potassium tetrabromoaluminate in I4₁/a, tetragonal was studied in r²SCAN+rVV10 (remark: without LO-TO splitting), where its ω_max(Γ) equals 398 1/cm. Within r²SCAN, Na₃InCl₄ in R3m, rhombohedral (remark: without LO-TO splitting) is found to have an ω_max(Γ) of 135 1/cm. Within r²SCAN, LaGaSe₂ in R3̄m, rhombohedral (remark: without LO-TO splitting) is found to have an ω_max(Γ) of 157 1/cm. wolframite-type magnesium molybdate was studied in HSE06 (remark: without LO-TO splitting), where its ω_max(Γ) equals 933 1/cm. CsAuSe₂ in C2/c, monoclinic was studied in r²SCAN+rVV10 (remark: without LO-TO splitting), where its ω_max(Γ) equals 265 1/cm. sodium permanganate in I4₁/a, tetragonal was studied in r²SCAN (remark: without LO-TO splitting), where its ω_max(Γ) equals 1004 1/cm. Within r²SCAN+rVV10, sodium diselenide in P6₃/mmc, hexagonal (remark: without LO-TO splitting) is found to have an ω_max(Γ) of 252 1/cm. KAgTe in P4/nmm was studied in r²SCAN+rVV10 (remark: without LO-TO splitting), where its ω_max(Γ) equals 138 1/cm. Within r²SCAN+rVV10, TlAgSe in Pnma, orthorhombic (remark: without LO-TO splitting) is found to have an ω_max(Γ) of 162 1/cm. Within HSE06, hexagonal LiZnSb in P63mc (remark: without LO-TO splitting) is found to have an ω_max(Γ) of 259 1/cm. CsGaO2 in C2/c was studied in r²SCAN (remark: without LO-TO splitting), where its ω_max(Γ) equals 661 1/cm. Within r²SCAN, K₃Y₂V₃O₁₂ in Ia3̄d, cubic (remark: without LO-TO splitting) is found to have an ω_max(Γ) of 924 1/cm.